When the first transition state in the aqueous cleavage of the Si-N bond of Si(OH)2-NH in the ring Si(OH)2NH(SiH2NH)3 (a cluster model of silicon nitride) by acid hydrolysis with H3O⁺ (3 further explicit waters, etchant at 1 mol/L, associative path; at this point: Si-O forms) is calculated with ωB97M-V/SMD//B3LYP-D4, the Si-N Wiberg bond order (bond to the leaving group) is 0.51, the intrinsic atomic orbital charge on the central Si is 1.83 e, the intrinsic atomic orbital charge on the leaving N is -0.94 e and the Si-O Wiberg bond order (forming bond) is 0.20.
We ran ωB97M-V/SMD//B3LYP-D4 on the first intermediate in the aqueous cleavage of the Si-N bond of Si(OSiH3)3-NHSiH3 (a cluster model of silicon oxynitride) by OH⁻ (3 further explicit waters, etchant at 1 mol/L, associative path; at this point: adduct) and found that its Si-N Wiberg bond order (bond to the leaving group) is 0.71, its intrinsic atomic orbital charge on the central Si is 1.80 e and its intrinsic atomic orbital charge on the leaving N is -1.16 e.
When TS3 for H2SO4-assisted Si–N hydrolysis of Si(NHSiH3)2F-NHSiH3 (Si3N4 cluster model) in water (3 further explicit waters, etchant at 1 mol/L, its parts already together, associative path; at this point: Si-O forms) is calculated with ωB97M-V/SMD//B3LYP-D4, the Si-N Wiberg bond order (bond to the leaving group) is 0.54, the intrinsic atomic orbital charge on the central Si is 1.81 e, the intrinsic atomic orbital charge on the leaving N is -0.93 e and the Si-O Wiberg bond order (forming bond) is 0.05.
We ran ωB97M-V/SMD//B3LYP-D4 on the sixth intermediate in the aqueous cleavage of the Si-N bond of Si(NH2)2F-NHSiH3 (a cluster model of silicon nitride) by F⁻ (6 further explicit waters, etchant at 1 mol/L, associative path; at this point: adduct) and found that its Si-N Wiberg bond order (bond to the leaving group) is 0.60, its intrinsic atomic orbital charge on the central Si is 1.80 e, its intrinsic atomic orbital charge on the leaving N is -1.17 e and its Si-O Wiberg bond order (new bond) is 0.73.
We ran ωB97M-V/SMD//B3LYP-D4 on SiH(OH)2–NHSiH3 in aqueous solution (starting structure, before any attack on the bond at the dash) and found that its Si-N Wiberg bond order (bond to the leaving group) is 0.79, its intrinsic atomic orbital charge on the central Si is 1.65 e, its intrinsic atomic orbital charge on the leaving N is -1.21 e, its HOMO energy is -9.888 eV and its LUMO energy (may be a diffuse state) is 0.871 eV.
We ran ωB97M-V/SMD//B3LYP-D4 on the second intermediate in the aqueous cleavage of the Si-N bond of Si(NHSiH3)3-NH2 (a cluster model of silicon nitride) by HF with HCl (3 further explicit waters, etchant at 1 mol/L, its parts already together, associative path; at this point: adduct) and found that its Si-N Wiberg bond order (bond to the leaving group) is 0.47, its intrinsic atomic orbital charge on the central Si is 1.76 e, its intrinsic atomic orbital charge on the leaving N is -0.77 e and its Si-F Wiberg bond order (new bond) is 0.45.
We ran ωB97M-V/SMD//B3LYP-D4 on the first intermediate in the aqueous cleavage of the Si-N bond of Si(NH2)3-NHSiH3 (a cluster model of silicon nitride) by NH2OH (by its O) (3 further explicit waters, etchant at 1 mol/L, associative path; at this point: adduct) and found that its Si-N Wiberg bond order (bond to the leaving group) is 0.75, its intrinsic atomic orbital charge on the central Si is 1.72 e, its intrinsic atomic orbital charge on the leaving N is -1.18 e and its Si-O Wiberg bond order (new bond) is 0.55.
We ran ωB97M-V/SMD//B3LYP-D4 on the fifth transition state in the aqueous cleavage of the Si-N bond of Si(NH2)2F-NHSiH3 (a cluster model of silicon nitride) by H3PO4 (1 further explicit water, etchant at 1 mol/L, associative path; at this point: H transfer) and found that its Si-N Wiberg bond order (bond to the leaving group) is 0.58, its intrinsic atomic orbital charge on the central Si is 1.79 e and its intrinsic atomic orbital charge on the leaving N is -1.08 e.